First-principles data

r2SCAN+rVV10 gives Ba2Ag2AsP (space group P-6m2) a hole mass (in the ab plane) of 0.15 m_e and a hole mass (along c) of 0.95 m_e.
r2SCAN meta-GGA gives Ba$_3$PtO$_4$ (space group I4/mmm) an electron mass (in the ab plane) of 1.6 m_e and an electron mass (along c) of 0.32 m_e.
r2SCAN+rVV10 predicts that PaTe3 (space group P21/m) has a band centre from the Fermi level (filled shells, Te 5p) of -2.68 eV.
r2SCAN meta-GGA gives Y$_2$Th (space group R$\bar{3}$m) a unscreened plasma energy of free electrons of 4.13 eV, a least unscreened plasma energy over polarisations of 3.56 eV, a lowest plasmon of 12.26 eV, a plasmonic quality −ε1/ε2 at 633 nm of 0.14, a sunlight absorbed by an opaque piece of 33 % and a daylight through a 10 nm film of 15 %.